{"formula": "methylated amorphous SiO2 as a model for SiOCH, with 2.8 Si–CH3 nm⁻² and 1.4 OH nm⁻²", "case": "reaction O-H* + Ru(EtCp)2 → O-Ru(EtCp)* + EtCpH (Ru(EtCp)2 = bis(ethylcyclopentadienyl)ruthenium) at a full inhibitor layer of 1,3-dimethylimidazol-2-ylidene (bound by IMe + H* → C5H9N2*; 0.7 per nm²), 1.45 nm² periodic slab model", "xc": "r2SCAN+rVV10", "remark": "one patch of a glass that a learned potential made; the slab may have a lower form", "atoms-in-molecules (AIM) charge of the reacting O atom at the transition state [e]": -1.44, "atoms-in-molecules (AIM) charge of the reacting H atom at the transition state [e]": 0.42, "atoms-in-molecules (AIM) charge of the reacting Ru atom at the transition state [e]": 0.79, "atoms-in-molecules (AIM) charge of the reacting C atom at the transition state [e]": -0.18}
{"formula": "m-HfO2(-111) surface with mixed hydroxylation, 2.3 bridging and 2.3 terminal OH per nm²", "case": "reaction O-H* + MoO2Cl2 → O-MoO2Cl* + HCl (first ligand exchange), 1.31 nm² simulation cell", "xc": "r2SCAN+rVV10", "remark": "the saddle covers only part of the step", "Bader partial charge of the reacting oxygen atom at the transition state [e]": -1.24, "Bader partial charge of the reacting hydrogen atom at the transition state [e]": 0.62, "Bader partial charge of the reacting molybdenum atom at the transition state [e]": 2.66, "Bader partial charge of the reacting chlorine atom at the transition state [e]": -0.74}